Computed values

- ZnCdSi₂Ge₂O₁₀ (C2, No. 5): DFT-HSE06 (remark: doubtful: it includes the strain energy of another functional's geometry) mixing energy relative to CdSiGeO₅ and ZnSiGeO₅ in the C2/c structure 25.99 meV atom⁻¹